{"formula": "atomic Cl adsorbed on Si-terminated tetragonal MoSi2(112) precovered with 3.2 Cl per nm²", "case": "1.24 nm² cell", "xc": "rev-vdW-DF2", "minimum adsorbate–surface Cl–Si distance [Å]": 2.09}
{"formula": "atomic Cl adsorbed on dried amorphous SiO2, with strained, exposed Si and 1.4 free OH per nm²", "case": "coverage 0.69 per nm²", "xc": "r2SCAN+rVV10", "remark": "one small patch, and a learned potential made the glass; the surface is metastable, as it has a lower form", "shortest Cl-Si bond length between adsorbate and surface [Å]": 2.06}
{"formula": "TiCpCl3 adsorbed on Si-terminated C49-TiSi2(021) (axes a < c < b)", "xc": "rev-vdW-DF2", "minimum adsorbate–surface Cl–Si distance [Å]": 2.39, "minimum adsorbate–surface Cl–Ti distance [Å]": 2.67, "longest intra-adsorbate Ti-C bond length [Å]": 2.40, "length of the longest C-C bond within the adsorbed species [Å]": 1.43, "longest intra-adsorbate Ti-Cl bond length [Å]": 2.44}
{"formula": "atomic Cl adsorbed on bare CoSi2(111), ending in a Si-Co-Si trilayer", "case": "coverage 0.91 per nm²", "xc": "RPBE", "shortest Cl-Si bond length between adsorbate and surface [Å]": 2.19}